Task: estimate the PBEsol on rescaled r²SCAN geometries result for a free-standing 0.68 nm thick (111) film of ScAl [Pm-3m] (7 atomic layers, both faces Al-terminated, 300 K, current along [10-1]) (remark: not checked against measurements).
Answer: Sharvin conductance per unit width with E_F shifted by -0.2 eV 5.38 G₀/nm, Sharvin conductance per unit width with E_F shifted by -0.1 eV 3.84 G₀/nm, Sharvin conductance per unit width with E_F shifted by +0.1 eV 3.37 G₀/nm and Sharvin conductance per unit width with E_F shifted by +0.2 eV 2.59 G₀/nm